When Sc3Zn11 (Immm) is calculated with DFT (r2SCAN), the mean Bader basin volume V_Bader of Sc is 12.1 Å^3 and the mean Bader basin volume V_Bader of Zn is 17.0 Å^3.